First-principles data

Crystal & Space group & Theory & 4s orbital population per Ga atom (occupied states) & Occupied Ga 4s band center relative to the Fermi level [eV] & 4p orbital population per Ga atom (occupied states) & Occupied Ga 4p band center relative to the Fermi level [eV] \\
\hline
La$_2$PtGa$_7$ & #115 & DFT (r2SCAN) & 1.0 & -6.98 & 2.1 & -3.61 \\